When the body-centred cubic Mo(110) / melt-quenched Ta2ON / body-centred cubic Mo(110) structure with a Ta2ON thickness near 10 Å (best of 3 small samples by total energy, bottom/middle/top order, close-packed rows ∥ close-packed rows) is calculated with LAK + Landauer transport (remark: the same calculation in r2SCAN missed its lab check on sharp joins of pure metals; a learned potential made the glass; the film is partly ordered), the RA is 8.15 fΩ m², the average probability of electron reflection is 90.1 % and the areal Landauer conductance is 0.1106 ×10¹⁵ S/m².